At the PBEsol on HSE06 geometries level, Hg on Sn's site in rutile SnO2 (space group P42/mnm) (charge -1, spin 1/2, about C2h symmetry, nucleus: Hg with 6 O at 2.14 to 2.31 Å, part of the defect and with the most spin) (remark: the isotropic part lacks core polarization) shows a ¹⁹⁹Hg isotropic hyperfine parameter a of -612 MHz and an anisotropic ¹⁹⁹Hg hyperfine constant b (A∥ = a + 2b) of -156 MHz.